First-principles data

## tetragonal Mg₄FeO₅ (space group I4/m), ion: O, by: vacancy, directions: 1
r²SCAN+U (on a learned potential's structures, which DFT didn't relax again where its forces were small, with any size correction from that potential's own relaxations) results
remark: here with no correction for the supercell's size
diffusion barrier of oxygen vacancies along the easiest route: 2.49 eV

## theta-Al2O3 (space group C2/m), ion: O, by: vacancy, directions: 1
r²SCAN (on a learned potential's structures, which DFT didn't relax again where its forces were small, with any size correction from that potential's own relaxations) results
diffusion barrier of oxygen vacancies along the easiest route: 1.70 eV

## rhombohedral BaLa₂O₄ (space group R-3m), ion: O, by: vacancy, directions: 1
r²SCAN+U (on a learned potential's structures, which DFT didn't relax again where its forces were small, with any size correction from that potential's own relaxations) results
diffusion barrier of oxygen vacancies along the easiest route: 0.70 eV

## orthorhombic LaTa₃O₉ (space group Pnma)
r²SCAN (on a learned potential's structures, which DFT didn't relax again where its forces were small, with any size correction from that potential's own relaxations) results
diffusion barrier of oxygen vacancies along the easiest route: 0.49 eV

## LiUO3Br (space group Imma), ion: O, by: vacancy, directions: 1
r²SCAN+D4 (on a learned potential's structures, which DFT didn't relax again where its forces were small, with any size correction from that potential's own relaxations) results
diffusion barrier of oxygen vacancies along the easiest route: 0.13 eV

## orthorhombic PrNb₃O₉ (space group Pna2₁), ion: O, by: vacancy, directions: 1
r²SCAN (on a learned potential's structures, which DFT didn't relax again where its forces were small, with any size correction from that potential's own relaxations) results
diffusion barrier of oxygen vacancies along the easiest route: 0.39 eV

## orthorhombic Ac₂Mg₂O₅ (space group Ima2), ion: O, by: vacancy, directions: 1
r²SCAN+U (on a learned potential's structures, which DFT didn't relax again where its forces were small, with any size correction from that potential's own relaxations) results
remark: here with no correction for the supercell's size
diffusion barrier of oxygen vacancies along the easiest route: 0.79 eV